detailed balance with unit sticking on optB88-vdW//rev-vdW-DF2 run on Al/Co-terminated CoAl(110) with adsorbed AlF3 (remark: the same calculation in rev-vdW-DF2 missed its lab check on binding energies) finished: log₁₀ of the desorption rate coefficient in s⁻¹ at 200 °C = -3.0, log₁₀ of the desorption rate coefficient in s⁻¹ at 300 °C = 0.4, log₁₀ of the desorption rate coefficient in s⁻¹ at 400 °C = 2.8
detailed balance with unit sticking on optB88-vdW//rev-vdW-DF2 run on cyclo[CH2CH2CH2CHCH] adsorbed on silicon-terminated C54-TiSi2(111) (remark: the same calculation in rev-vdW-DF2 missed its lab check on binding energies) finished: log₁₀ of the desorption rate coefficient in s⁻¹ at 200 °C = 10.5, log₁₀ of the desorption rate coefficient in s⁻¹ at 300 °C = 11.7, log₁₀ of the desorption rate coefficient in s⁻¹ at 400 °C = 12.6
detailed balance with unit sticking on r²SCAN+rVV10//rev-vdW-DF2 run on cyclo[C(CH2CH3)(SiI3)CHCHCHCH] on Si-terminated IrSi(011) (axes b < a < c) (remark: the same calculation in rev-vdW-DF2 missed its lab check on binding energies) finished: log₁₀ of the desorption rate coefficient in s⁻¹ at 200 °C = -3.1, log₁₀ of the desorption rate coefficient in s⁻¹ at 300 °C = 1.0, log₁₀ of the desorption rate coefficient in s⁻¹ at 400 °C = 3.9
detailed balance with unit sticking on rev-vdW-DF2 run on Mo(CH2CHCH2)Cp(CO)2 adsorbed on Mo(321) (remark: this method missed its lab check on binding energies; some starts fell apart, so it may be short-lived) finished: log₁₀ of the desorption rate coefficient in s⁻¹ at 200 °C = -42.1, log₁₀ of the desorption rate coefficient in s⁻¹ at 300 °C = -31.1, log₁₀ of the desorption rate coefficient in s⁻¹ at 400 °C = -23.4
detailed balance with unit sticking on optB88-vdW//rev-vdW-DF2 run on Cu(111) with adsorbed CF4 (remark: the same calculation in rev-vdW-DF2 missed its lab check on binding energies) finished: log₁₀ of the desorption rate coefficient in s⁻¹ at 200 °C = 13.0, log₁₀ of the desorption rate coefficient in s⁻¹ at 300 °C = 13.1, log₁₀ of the desorption rate coefficient in s⁻¹ at 400 °C = 13.2
detailed balance with unit sticking on optB88-vdW//rev-vdW-DF2 run on Si3H8 on Ru/Si-terminated RuSi(110) (CsCl prototype) (remark: the same calculation in rev-vdW-DF2 missed its lab check on binding energies; an adsorbate has partly split) finished: log₁₀ of the desorption rate coefficient in s⁻¹ at 200 °C = -17.0, log₁₀ of the desorption rate coefficient in s⁻¹ at 300 °C = -10.6, log₁₀ of the desorption rate coefficient in s⁻¹ at 400 °C = -6.2
detailed balance with unit sticking on optB88-vdW//rev-vdW-DF2 run on AlCl2I adsorbed on Al/Ni-terminated NiAl(110) (remark: the same calculation in rev-vdW-DF2 missed its lab check on binding energies; a pose with a barely broken bond is lower; some starts fell apart, so it may be short-lived) finished: log₁₀ of the desorption rate coefficient in s⁻¹ at 200 °C = -2.0, log₁₀ of the desorption rate coefficient in s⁻¹ at 300 °C = 1.3, log₁₀ of the desorption rate coefficient in s⁻¹ at 400 °C = 3.5
detailed balance with unit sticking on r²SCAN+rVV10//rev-vdW-DF2 run on Ru(0001) with adsorbed HCl (remark: the same calculation in rev-vdW-DF2 missed its lab check on binding energies; some starts fell apart, so it may be short-lived) finished: log₁₀ of the desorption rate coefficient in s⁻¹ at 200 °C = 9.4, log₁₀ of the desorption rate coefficient in s⁻¹ at 300 °C = 10.1, log₁₀ of the desorption rate coefficient in s⁻¹ at 400 °C = 10.6
detailed balance with unit sticking on r²SCAN+rVV10//rev-vdW-DF2 run on BH2Cl adsorbed on Ir(111) (remark: the same calculation in rev-vdW-DF2 missed its lab check on binding energies) finished: log₁₀ of the desorption rate coefficient in s⁻¹ at 200 °C = -8.7, log₁₀ of the desorption rate coefficient in s⁻¹ at 300 °C = -4.3, log₁₀ of the desorption rate coefficient in s⁻¹ at 400 °C = -1.2
detailed balance with unit sticking on rev-vdW-DF2 run on SiBr2I2 on tetragonal MoSi2(112) with Si termination (remark: this method missed its lab check on binding energies; an adsorbate has partly split) finished: log₁₀ of the desorption rate coefficient in s⁻¹ at 200 °C = -2.5, log₁₀ of the desorption rate coefficient in s⁻¹ at 300 °C = 0.8, log₁₀ of the desorption rate coefficient in s⁻¹ at 400 °C = 3.0
detailed balance with unit sticking on r²SCAN+rVV10//rev-vdW-DF2 run on Ni(Me-amd)2 adsorbed on Si-terminated NiSi2(111), Me-amd: N,N'-dimethylacetamidinate (remark: the same calculation in rev-vdW-DF2 missed its lab check on binding energies) finished: log₁₀ of the desorption rate coefficient in s⁻¹ at 200 °C = -23.4, log₁₀ of the desorption rate coefficient in s⁻¹ at 300 °C = -15.6, log₁₀ of the desorption rate coefficient in s⁻¹ at 400 °C = -10.2
detailed balance with unit sticking on optB88-vdW//rev-vdW-DF2 run on Al/Ir-terminated IrAl(110) with adsorbed AlCl3 (remark: the same calculation in rev-vdW-DF2 missed its lab check on binding energies) finished: log₁₀ of the desorption rate coefficient in s⁻¹ at 200 °C = -4.7, log₁₀ of the desorption rate coefficient in s⁻¹ at 300 °C = -1.1, log₁₀ of the desorption rate coefficient in s⁻¹ at 400 °C = 1.5
detailed balance with unit sticking on optB88-vdW//rev-vdW-DF2 run on cyclo-CH(CH2CH3)CH2CH2CH2CH2 adsorption structure on Co(0001) (remark: the same calculation in rev-vdW-DF2 missed its lab check on binding energies) finished: log₁₀ of the desorption rate coefficient in s⁻¹ at 200 °C = 7.7, log₁₀ of the desorption rate coefficient in s⁻¹ at 300 °C = 9.2, log₁₀ of the desorption rate coefficient in s⁻¹ at 400 °C = 10.3
detailed balance with unit sticking on r²SCAN+rVV10//rev-vdW-DF2 run on Al(N(CH3)2)Br2 adsorbed on Al-terminated Al3Ti(110) (remark: the same calculation in rev-vdW-DF2 missed its lab check on binding energies) finished: log₁₀ of the desorption rate coefficient in s⁻¹ at 200 °C = -9.5, log₁₀ of the desorption rate coefficient in s⁻¹ at 300 °C = -4.7, log₁₀ of the desorption rate coefficient in s⁻¹ at 400 °C = -1.3
detailed balance with unit sticking on r²SCAN+rVV10//rev-vdW-DF2 run on Co/Si-terminated CoSi(100) with adsorbed CH4 (remark: the same calculation in rev-vdW-DF2 missed its lab check on binding energies; the slab's lower magnetic state isn't used) finished: log₁₀ of the desorption rate coefficient in s⁻¹ at 200 °C = 10.7, log₁₀ of the desorption rate coefficient in s⁻¹ at 300 °C = 11.1, log₁₀ of the desorption rate coefficient in s⁻¹ at 400 °C = 11.3
detailed balance with unit sticking on rev-vdW-DF2 run on SiO/RuAl(100) (Al-terminated) (remark: this method missed its lab check on binding energies) finished: log₁₀ of the desorption rate coefficient in s⁻¹ at 200 °C = -9.4, log₁₀ of the desorption rate coefficient in s⁻¹ at 300 °C = -4.9, log₁₀ of the desorption rate coefficient in s⁻¹ at 400 °C = -1.7
detailed balance with unit sticking on optB88-vdW//rev-vdW-DF2 run on atomic Cl adsorbed on N-terminated ε-TaN(10-11) (remark: the same calculation in rev-vdW-DF2 missed its lab check on binding energies) finished: log₁₀ of the desorption rate coefficient in s⁻¹ at 200 °C = -36.2, log₁₀ of the desorption rate coefficient in s⁻¹ at 300 °C = -27.4, log₁₀ of the desorption rate coefficient in s⁻¹ at 400 °C = -21.2
detailed balance with unit sticking on r²SCAN+rVV10//rev-vdW-DF2 run on CH3I/NbSi2(10-12) (Si-terminated) (remark: the same calculation in rev-vdW-DF2 missed its lab check on binding energies) finished: log₁₀ of the desorption rate coefficient in s⁻¹ at 200 °C = 8.1, log₁₀ of the desorption rate coefficient in s⁻¹ at 300 °C = 9.3, log₁₀ of the desorption rate coefficient in s⁻¹ at 400 °C = 10.1
detailed balance with unit sticking on rev-vdW-DF2 run on SiF2I2 adsorbed on Si-terminated Mo3Si(110) (remark: this method missed its lab check on binding energies; some starts fell apart, so it may be short-lived) finished: log₁₀ of the desorption rate coefficient in s⁻¹ at 200 °C = -0.5, log₁₀ of the desorption rate coefficient in s⁻¹ at 300 °C = 2.5, log₁₀ of the desorption rate coefficient in s⁻¹ at 400 °C = 4.5
detailed balance with unit sticking on RPBE//rev-vdW-DF2 run on Ni/Si-terminated NiSi(111) with adsorbed NiF2 (remark: the same calculation in rev-vdW-DF2 missed its lab check on binding energies; some starts fell apart, so it may be short-lived) finished: log₁₀ of the desorption rate coefficient in s⁻¹ at 200 °C = -18.8, log₁₀ of the desorption rate coefficient in s⁻¹ at 300 °C = -12.6, log₁₀ of the desorption rate coefficient in s⁻¹ at 400 °C = -8.2
detailed balance with unit sticking on optB88-vdW//rev-vdW-DF2 run on RhF3* on the Si-terminated RhSi(011) surface (MnP structure type, axes b < a < c) (remark: the same calculation in rev-vdW-DF2 missed its lab check on binding energies) finished: log₁₀ of the desorption rate coefficient in s⁻¹ at 200 °C = -36.7, log₁₀ of the desorption rate coefficient in s⁻¹ at 300 °C = -27.2, log₁₀ of the desorption rate coefficient in s⁻¹ at 400 °C = -20.6
detailed balance with unit sticking on rev-vdW-DF2 run on SiHI3 on tetragonal WSi2(112) with Si termination (remark: this method missed its lab check on binding energies; a pose with a barely broken bond is lower; some starts fell apart, so it may be short-lived) finished: log₁₀ of the desorption rate coefficient in s⁻¹ at 200 °C = 10.3, log₁₀ of the desorption rate coefficient in s⁻¹ at 300 °C = 11.4, log₁₀ of the desorption rate coefficient in s⁻¹ at 400 °C = 12.2
detailed balance with unit sticking on optB88-vdW//rev-vdW-DF2 run on Al(CH3)2Br/γ-TiAl(110) (Al-terminated) (remark: the same calculation in rev-vdW-DF2 missed its lab check on binding energies) finished: log₁₀ of the desorption rate coefficient in s⁻¹ at 200 °C = 4.4, log₁₀ of the desorption rate coefficient in s⁻¹ at 300 °C = 6.7, log₁₀ of the desorption rate coefficient in s⁻¹ at 400 °C = 8.3
detailed balance with unit sticking on RPBE//rev-vdW-DF2 run on Al/Sc-terminated Al3Sc(111) with adsorbed CH2NH (remark: the same calculation in rev-vdW-DF2 missed its lab check on binding energies) finished: log₁₀ of the desorption rate coefficient in s⁻¹ at 200 °C = 4.2, log₁₀ of the desorption rate coefficient in s⁻¹ at 300 °C = 6.5, log₁₀ of the desorption rate coefficient in s⁻¹ at 400 °C = 8.1
detailed balance with unit sticking on RPBE//rev-vdW-DF2 run on CH3NH2 on the Sc/Si-terminated ScSi(010) surface (c < a < b setting) (remark: the same calculation in rev-vdW-DF2 missed its lab check on binding energies; the program warned about an electronic state) finished: log₁₀ of the desorption rate coefficient in s⁻¹ at 200 °C = 9.9, log₁₀ of the desorption rate coefficient in s⁻¹ at 300 °C = 10.9, log₁₀ of the desorption rate coefficient in s⁻¹ at 400 °C = 11.5
detailed balance with unit sticking on RPBE//rev-vdW-DF2 run on EtCpH* on Rh(211), EtCpH: 1-ethylcyclopentadiene (remark: the same calculation in rev-vdW-DF2 missed its lab check on binding energies) finished: log₁₀ of the desorption rate coefficient in s⁻¹ at 200 °C = 5.2, log₁₀ of the desorption rate coefficient in s⁻¹ at 300 °C = 7.5, log₁₀ of the desorption rate coefficient in s⁻¹ at 400 °C = 9.1
detailed balance with unit sticking on rev-vdW-DF2 run on Co/Si-terminated CoSi2(110) with adsorbed CH3CHO (remark: this method missed its lab check on binding energies) finished: log₁₀ of the desorption rate coefficient in s⁻¹ at 200 °C = 0.4, log₁₀ of the desorption rate coefficient in s⁻¹ at 300 °C = 3.4, log₁₀ of the desorption rate coefficient in s⁻¹ at 400 °C = 5.5
detailed balance with unit sticking on optB88-vdW//rev-vdW-DF2 run on Ni(111) with adsorbed O3 (remark: the same calculation in rev-vdW-DF2 missed its lab check on binding energies; a stray imaginary mode, so a lower structure may lie near; some starts fell apart, so it may be short-lived) finished: log₁₀ of the desorption rate coefficient in s⁻¹ at 200 °C = -16.0, log₁₀ of the desorption rate coefficient in s⁻¹ at 300 °C = -10.4, log₁₀ of the desorption rate coefficient in s⁻¹ at 400 °C = -6.5
detailed balance with unit sticking on rev-vdW-DF2 run on CH3C(CH2)NH2 adsorbed on the Al-terminated θ-CuAl2(001) surface (remark: this method missed its lab check on binding energies) finished: log₁₀ of the desorption rate coefficient in s⁻¹ at 200 °C = 0.0, log₁₀ of the desorption rate coefficient in s⁻¹ at 300 °C = 3.3, log₁₀ of the desorption rate coefficient in s⁻¹ at 400 °C = 5.6
detailed balance with unit sticking on RPBE//rev-vdW-DF2 run on SiH3N(C(CH3)(NCH3))(CH3) adsorbed at the δ-Ni2Si(100) facet terminated by nickel atoms (cell edges ordered b < a < c) (remark: the same calculation in rev-vdW-DF2 missed its lab check on binding energies; some starts fell apart, so it may be short-lived) finished: log₁₀ of the desorption rate coefficient in s⁻¹ at 200 °C = 4.5, log₁₀ of the desorption rate coefficient in s⁻¹ at 300 °C = 7.2, log₁₀ of the desorption rate coefficient in s⁻¹ at 400 °C = 9.0
detailed balance with unit sticking on optB88-vdW//rev-vdW-DF2 run on Al(CH3CH(CH2)CH3)Cl2 adsorbed on Al-terminated Al3Ta(110) (remark: the same calculation in rev-vdW-DF2 missed its lab check on binding energies) finished: log₁₀ of the desorption rate coefficient in s⁻¹ at 200 °C = -4.4, log₁₀ of the desorption rate coefficient in s⁻¹ at 300 °C = -0.5, log₁₀ of the desorption rate coefficient in s⁻¹ at 400 °C = 2.2
detailed balance with unit sticking on optB88-vdW//rev-vdW-DF2 run on CH3CH2CH2CH3 adsorbed on Al/Rh-terminated RhAl(110) (remark: the same calculation in rev-vdW-DF2 missed its lab check on binding energies) finished: log₁₀ of the desorption rate coefficient in s⁻¹ at 200 °C = 10.1, log₁₀ of the desorption rate coefficient in s⁻¹ at 300 °C = 11.0, log₁₀ of the desorption rate coefficient in s⁻¹ at 400 °C = 11.7